formula & space group & method & remark & net spin moment [μ_B/atom] \\
\hline
Ag$_2$I$_3$Tl & P-4m2 & r²SCAN+rVV10 & - & 0.00 \\
BiO$_4$Pb$_2$Tl & P4/nmm & r²SCAN+rVV10 & - & 0.00 \\
Ni$_2$O$_6$WZn & R3 & r²SCAN+U & - & 0.00 \\
F$_6$MoNa$_2$ & P4$_2$/mnm & r²SCAN+U & the magnetic order is undecided & 0.22 \\
sodalite-type B$_3$BaC$_3$ & - & GGA-PBE & - & 0.00 \\
Cr$_2$F$_5$K$_2$N & P4/mmm & r²SCAN+U & - & 0.00 \\
MoPt & Pmma & r²SCAN & - & 0.00 \\
infinite-layer CaFeO$_2$ & P4/mmm & GGA-PBE & - & 0.76 \\